Computed values

| compound | space group | system | theory | m*_cond (10¹⁹ electrons/cm³, 900 K) [mₑ] | n-type complexity factor Nv*K* at 900 K and n = 10¹⁹ cm⁻³ | n-type PF_max (900 K, τ = 10 fs) [μW/(cm K²)] | best-axis power factor S²σ at optimal electron doping at 900 K for a relaxation time of 10 fs [μW/(cm K²)] | n-type PF_best/PF_worst at 900 K and the optimal doping for the best axis | m*_cond (10¹⁹ holes/cm³, 900 K) [mₑ] |
|---|---|---|---|---|---|---|---|---|---|
| Bi3W2SbO12 | P1 | temperature: 900, doping: 19 | DFT (r2SCAN) | 1.54 | 1.2 | 27.0 | 51.1 | 240.6 | 8.13 |